Simulation summary

HISS+SOC predicts that Pb5Se4Te (R-3m) (-2% biaxial strain in the (0001) plane) has a volume of 29.3 Å³ per atom.
HSEsol predicts that CsHSe (I4mm) has a calculated smallest direct gap of 3.414 eV.